First-principles data

[MS-PBEl] Nb5Cr [Cmmm]: DOS near EF (about ±0.2 eV) = 1.234 states/eV per atom
[SCAN+rVV10] orthorhombic AgCu₃ [Pmmm, #47]: DOS near EF (about ±0.2 eV) = 0.294 states/eV per atom
[vdW-DF-cx] trigonal VWCN [P3m1, #156], -0.8% uniaxial strain along [11-20]: DOS near EF (about ±0.2 eV) = 0.215 states/eV per atom, average Fermi velocity = 2.731 10⁵ m/s, total energy per atom referenced to zero strain = 1.183 meV per atom, uniaxial stress σ (positive in tension) = -4.881 GPa
[HSE] hexagonal Ta₄Rh₃ [P6/mmm, #191]: DOS near EF (about ±0.2 eV) = 0.554 states/eV per atom
[LDA (VWN)] hexagonal HfCuP [P6̄m2, #187]: DOS near EF (about ±0.2 eV) = 0.099 states/eV per atom
[HLE17] Sc2CH2 [P-3m1]: DOS near EF (about ±0.2 eV) = 0.087 states/eV per atom
[HSE] Mg4LaCd [P4/mmm]: DOS near EF (about ±0.2 eV) = 0.491 states/eV per atom
[rev-vdW-DF2] rhombohedral LaYBi₂ [R3̄m, #166], +0.5% biaxial strain in the (10-10) plane: DOS near EF (about ±0.2 eV) = 0.151 states/eV per atom, average Fermi velocity = 5.432 10⁵ m/s